Task: estimate the DFT-HSE06 result for the (011) surface of Cs2Li3GaO4 (space group Ibam) (ending in Li over O, from the bulk band edges).
Answer: electron affinity -1.3 eV

Task: estimate the DFT-r2SCAN result for a KScO2(0001) slab (space group R-3m, #166) (top layer half a layer of K, then O, from the bulk band edges) (remark: The ionisation energy lies outside the usual range, so it may be wrong; The electron affinity lies outside the usual range, so it may be wrong).
Answer: electron affinity -3.1 eV

Task: estimate the DFT-HSE06 result for a Sc2GeO5(10-1) slab (space group C2/c, #15) (top layer O, then ScO, from the bulk band edges).
Answer: electron affinity 2.5 eV

Q: What does DFT-r2SCAN give for a CaTaO2N(100) slab (space group Pmc21, #26) (top layer N, then Ta, from the bulk band edges)?
A: The electron affinity is 3.6 eV.

Q: What does r²SCAN+rVV10 give for an AgAlTeSe(011) slab (space group I212121, #24) (top layer Se, then Al, from the bulk band edges)?
A: The electron affinity is 4.2 eV.

Task: estimate the DFT-r2SCAN result for a Cu2ZnSiSe3S(11-1) slab (space group Cm, #8) (top layer half a layer of Zn, then Se, from the bulk band edges).
Answer: electron affinity 3.9 eV

Task: estimate the DFT-r2SCAN result for an Yb2Ge2O7 pyrochlore(110) slab (top layer half a layer of YbGe, then 2 O, from the bulk band edges).
Answer: electron affinity 4.8 eV

Q: What does DFT-HSE06 give for an emplectite BiCuS2(100) slab (top layer S, then S and Bi2Cu2, from the bulk band edges)?
A: The electron affinity is 3.1 eV.